Simulation summary

Rb16MgHg7F32 (Pmmm), (201) surface / r²SCAN / γ_surf 0.3 J/m2
CuTaS₃ (Pnma) / HSE06+D3 / magnetization M 0.0 μB/atom
Ti₃SnO₈ (P2/m) / a fit to the RPA's screening (on r2SCAN's bands) / range-separation parameter μ 1.44 Å⁻¹
V₅GeSi₂ (I4/mcm) / GGA-PBEsol / cell volume per atom 13 Å³ per atom
Cu₂Ga₂TeS₃ (C2) / HSE / computed energy band gap 1.8 eV
CdC4N2H14Cl4 (P21/c) / r2SCAN+D4 / rigidity modulus 8 GPa / Young's modulus E 21 GPa
FePd2Cu (P4/mmm) / r²SCAN / ρ 10.20 g/cm3 / energy above the convex hull of competing phases 33 meV atom⁻¹ / crystal binding energy relative to isolated atoms 4.32 eV atom⁻¹ / density of states at the Fermi level 0.57 per eV per atom
SrRhPb(1 0 0) (Pnma) / r²SCAN / work function φ 2.4 eV